Task: estimate the RPBE result for a single Mo adatom on Co(0001) with W in a quarter of its top layer (remark: not checked against measurements; the added element's arrangement is assumed).
Answer: hopping diffusion barrier E_hop along the lowest-barrier direction 0.553 eV

Q: What does rev-vdW-DF2 give for the reaction CH3CH* → CH3* + CH* on Si-terminated IrSi(011) (axes b < a < c) (remark: not checked against measurements)?
A: The reaction energy E_rxn, non-interacting separate adsorbates is 0.36 eV.

Task: estimate the ωB97M-V//ωB97X-D3(BJ) result for the gas-phase dissociation RuCp⁺ → Ru + Cp⁺ (remark: not checked against measurements; an atom's spin-orbit lowering may be too small).
Answer: dissociation energy at 0 K 5.91 eV

Q: What does LAK on r²SCAN geometries give for an In atom (bonded to 6 O; 2.73 Å from the defect) at interstitial H (charge +1; as a hydroxyl; nearest metals Zn at 2.6 Å, In at 2.7 Å, In at 2.7 Å, In at 2.9 Å and Zn at 2.9 Å) in amorphous In-Ga-Zn oxide (In:Ga:Zn = 5:1:6) (remark: such values missed their lab check, which had only other elements; a learned potential made the glass)?
A: The C_Q(¹¹⁵In) is -190 MHz.

Q: What does RPBE//rev-vdW-DF2 give for the reaction Al(CH3)2* + RuCl2(CO)3* → Al(CH3)2Cl* + RuCl(CO)3* on Ru(0001) (remark: this method puts whole depositions too far uphill)?
A: The reaction energy E_rxn, non-interacting separate adsorbates is -0.07 eV.

Q: What does transition-state theory on optB88-vdW//r²SCAN+rVV10 give for the reaction Et2S2 → C2H5S* + C2H5S* (Et2S2 = diethyl disulfide) on clean Mo(110) surface (at a gas pressure of 10 Pa, in a 1.12 nm² simulation cell) (remark: r2SCAN+rVV10 missed its lab check on sticking probabilities; an upper limit; no saddle was found)?
A: The log10(r_net / s⁻¹) per site at 150 °C, competing reactions neglected is 4.4, the log10(r_net / s⁻¹) per site at 250 °C, competing reactions neglected is 4.3, the log10(r_net / s⁻¹) per site at 350 °C, competing reactions neglected is 4.3 and the log10(r_net / s⁻¹) per site at 450 °C, competing reactions neglected is 4.2.

Task: estimate the r²SCAN+rVV10 on rev-vdW-DF2 geometries result for an ordered monolayer of the carboxylic acid C19H38O2 (R-COOH → RCOO* + H*, R = octadecyl, H* on a surface anion) on α-Al2O3 (surface orientation (0001), no adsorbates) (remark: not checked against measurements; a small difference, which magnifies errors).
Answer: ΔE per added molecule (3.41 → 5.11 molecules/nm², ΔE < 0 favorable) -3.1 eV

Q: What does DFT-PBEsol give for asymmetric coincidence-site-lattice GB in bcc W, Σ = 75, 52.2°, (3 -4 0)/(2 -11 10), with O interstitial (site no. 1 of 117 in order of increasing energy from a machine-learning potential, 0.66 solutes per nm²) (remark: not checked against measurements)?
A: The segregation energy relative to the most stable bulk W site (negative = bound) is -3.58 eV.

Q: What does DFT-HSE06 give for diffusion of interstitial phosphorus in GaAs (path: the lowest for long-range travel, charge -1) (remark: the same calculation in r2SCAN missed its lab check)?
A: The lowest eigenvalue of the saddle-point elastic dipole tensor relative to the orientation-averaged ground state (positive for lattice expansion) is -7.0 eV, the middle principal value of the elastic dipole difference between the transition state and the orientational average of the ground state, positive for expansion is 3.7 eV and the largest principal value of the saddle-point elastic dipole tensor relative to the orientationally averaged ground-state dipole tensor (positive for lattice expansion) is 5.2 eV.

Task: estimate the DFT-HSE06 result for Cl_i in 4H-SiC (remark: a lower state may be missing; a charge may not be stable; this method missed its lab check on levels).
Answer: no-phonon line energy for hole trapping by the defect in charge state -1 2.91 eV, lattice relaxation energy for hole capture by the -1 charge state 0.40 eV, average phonon energy ⟨ħω⟩ for hole trapping at a defect of charge -1 85 meV, lower-bound Huang-Rhys factor for capture of a hole by the defect with charge -1 4.7, classical barrier ΔEb for non-radiative hole capture in the -1 charge state 3.97 eV and PL peak position for radiative hole capture by the -1 charge state 2.51 eV

Q: What does rev-vdW-DF2//r²SCAN+rVV10 give for the etch step (*O)2SiF2 + CF4(g) → (*O)SiF3 + *OCF3 (CF4 breaking the Si-O back bond) on fluorine-terminated (0001) surface of α-quartz SiO2 (9.7 F atoms per nm²) (in-plane cell area of 1.44 nm²) (remark: not checked against measurements)?
A: The binding energy of the reactant to the surface (negative if bound) is -0.15 eV, the ΔE_rxn from isolated reactants to product is 1.64 eV and the ΔEr for the best of the sites examined (separated reactants to product) is 1.21 eV.

Q: What does r²SCAN on HSE06 geometries give for O_i in cubic Y2O3 (space group Ia-3) (charge +1, spin 1/2, about C1 symmetry, nucleus: O with 1 O at 1.32 Å and 3 Y at 2.31 to 2.60 Å, 1.32 Å from the atom with the most spin) (remark: the sign means little, as η is near 1)?
A: The e²qQ/h for ¹⁷O is -15.0 MHz.